HISS run on an As dangling bond (backed by two Ga and one In) near the interface of Al2O3 on In0.5Ga0.5As(110), 1.0 Å into the In0.5Ga0.5As from interface 1, the upper (110) face of In0.5Ga0.5As against Al2O3, total charge 0, reaction: As• + HCl → As-Cl + H (remark: one path at one site in one model; may include a change elsewhere in the stack; not checked against measurements) finished: reaction energy ΔE_r with non-interacting reactants and non-interacting products = 1.69 eV
r2SCAN+rVV10 run on undercoordinated Si atom with two Si neighbours and one O neighbour near the interface of an Al-doped HfO2/SiO2 stack on Si(001), 0.4 Å into the Si from interface 4, the lower (001) face of Si against SiO2, total charge 0, reaction: Si• + H2 → Si-H + H (remark: one path at one site in one model; an end point may not be fully relaxed; the same calculation in HSE06 missed its lab check) finished: reaction energy ΔE_r with non-interacting reactants and non-interacting products = 0.98 eV